Q: What does LDA give for Ti2Mn2Ni2GaAl in P-4m2?
A: The heat of formation is -0.4 eV/atom.

Task: estimate the r²SCAN+D3(BJ) result for HfWV2C4 in C2/m.
Answer: mean atomic volume 10 Å3/atom

Task: estimate the MGGAC result for MnHgF2 in C2/m ((001) biaxial strain, ε = +3%).
Answer: maximum atom-resolved spin moment 4.647 μB

Q: What does LDA give for ZrSeTe in C2 (remark: doubtful: it includes the strain energy of another functional's geometry)?
A: The relative energy E_rel (reference: C2/m ordering) is 5.031 meV/atom.

Q: What does r²SCAN give for Rh8Co in I4/mmm (at a pressure of 4 GPa)?
A: The mean atomic volume is 13 Å3/atom.

Task: estimate the r²SCAN result for BaSrCrNbO6 in F-43m (AFM stacking of FM (111) layers).
Answer: mean atomic volume 13 Å3/atom

Task: estimate the HSE06 result for ScCr2Ge2 in I4/mmm.
Answer: calculated bandgap energy 0.0 eV

Q: What does LAK give for InNbO4 (indium niobate) in P2/c (+1.5% strain applied along the [010] axis) (remark: doubtful)?
A: The mh* (harmonic average over directions) is 1.506 m₀.

Q: What does SCAN give for RbBiCl6 in R-3m?
A: The calculated bandgap energy is 0.9 eV.

Q: What does GGA-PBEsol give for Cs2MoBr5I in I4mm (-0.75% biaxial strain in the (001) plane)?
A: The density of states N(E) averaged over approximately EF ± 0.2 eV is 0.644 states/eV per atom, the electron spin polarization in an energy window around EF is 100 %, the maximum atom-resolved spin moment is 1.644 μB, the E_strain is 0.209 meV/atom and the average in-plane normal stress (+ tensile, − compressive) is -0.118 GPa.

Task: estimate the r²SCAN result for Rb2AlGaS4 in C2 (remark: doubtful: this method may have relaxed the cell to another structure than the given one).
Answer: effective mass of electrons 0.40 m₀

Task: estimate the HSE06 result for ZnCd4S4Se in P1.
Answer: calculated minimum direct band gap 2.121 eV

Task: estimate the optB88-vdW result for NaKIn2O2 in Cm.
Answer: heat of formation -1.3 eV/atom

Q: What does PET-OMat-S (machine-learned potential) give for YAgCuGa in F-43m (remark: without LO-TO splitting)?
A: The highest-frequency Γ mode without LO–TO splitting is 178 1/cm.

Task: estimate the HSEsol result for CoSc2O in R-3m (-1% uniaxial strain along [0001]).
Answer: mean atomic volume 13 Å3/atom

Task: estimate the HSE06 result for CdHg2ZnTe4 in P-4m2.
Answer: calculated minimum direct band gap 0.755 eV, arithmetic mean of the Voigt and Reuss shear moduli 16.97 GPa, VRH Young's modulus 44.86 GPa, stiffness matrix element C11 68.80 GPa, stiffness matrix element C12 21.90 GPa and stiffness matrix element C13 34.95 GPa